Computed values

| Compound | Symmetry | Theory | Shortest center-to-vertex distance in the Cr coordination polyhedron [Å] | First-shell Cr bond distance (max.) [Å] |
|---|---|---|---|---|
| CrGa₄ | C2/m, no. 12 | GGA-PBE | 2.778 | 2.976 |
| CrMo₇N₈ | Cm, no. 8 | GGA-PBE | 2.044 | 2.218 |
| AlCrFeSb | P2₁, no. 4 | GGA-PBE | 2.602 | 3.119 |
| Cr₂Te₄V | C2/m, no. 12 | GGA-PBEsol | 2.666 | 2.979 |
| CrMoSe₆ | Pm, no. 6 | rVV10 | 2.145 | 2.333 |